Calculations on neutral B<sub>i</sub> in InSb<sub>4</sub>Te<sub>7</sub> [P-3m1] (calculated in a cell of 36 atoms) with MS0 yield a DOS near E<sub>F</sub> (about ±0.4 eV) of 0.250 states/eV per atom.
Calculations on Cr<sub>Mo</sub> (next to 3 Se and 3 Te) in a sheet of MoTaSe<sub>3</sub>Te (sublattice concentration 1/6) with HISS yield a computed largest gap near E<sub>F</sub> of 0.536 eV, a computed occupied-unoccupied gap of 0.536 eV, a net spin magnetisation per cell of 0.000 Bohr magnetons and a maximum local spin moment of 3.145 Bohr magnetons.